{"compound": "SrFeH8", "space_group": "Ccce", "method": "DFT (r2SCAN)", "QTAIM atomic charge q(H) [e]": -0.26}
{"compound": "NaPd3H6", "space_group": "Cmmm", "method": "DFT (r2SCAN)", "QTAIM atomic charge q(H) [e]": -0.22}
{"compound": "RhPd2H5", "space_group": "I-4m2", "method": "DFT (r2SCAN)", "QTAIM atomic charge q(H) [e]": -0.13}
{"compound": "CsGaH4", "space_group": "Pnma", "method": "DFT (r2SCAN)", "QTAIM atomic charge q(H) [e]": -0.48}
{"compound": "Cs2RuAsH6", "space_group": "Imm2", "method": "DFT (r2SCAN)", "QTAIM atomic charge q(H) [e]": -0.27}
{"compound": "MgRh2H6", "space_group": "I4/mmm", "method": "DFT (r2SCAN)", "QTAIM atomic charge q(H) [e]": -0.08}
{"compound": "K3ZnH5", "space_group": "I4/mcm", "method": "DFT (r2SCAN)", "QTAIM atomic charge q(H) [e]": -0.60}
{"compound": "Na2PtH4", "space_group": "I4/mmm", "method": "DFT (r2SCAN)", "QTAIM atomic charge q(H) [e]": -0.35}
{"compound": "Li3RhH6", "space_group": "P21/c", "method": "DFT (r2SCAN)", "QTAIM atomic charge q(H) [e]": -0.47}
{"compound": "Na2AuH6", "space_group": "Fm-3m", "method": "DFT (r2SCAN)", "QTAIM atomic charge q(H) [e]": -0.28}
{"compound": "BaPdH3", "space_group": "Pm-3m", "method": "DFT (r2SCAN)", "QTAIM atomic charge q(H) [e]": -0.39}